DFT results

Ba4As2Te (I4_1/amd)
functional: r2SCAN+rVV10
dE_g/dP: -54.9 meV/GPa
calculated dE_g/d ln V: 1.14 eV
calculated a_V (lowest direct gap): 1.14 eV
inverse volume compressibility: 20.8 GPa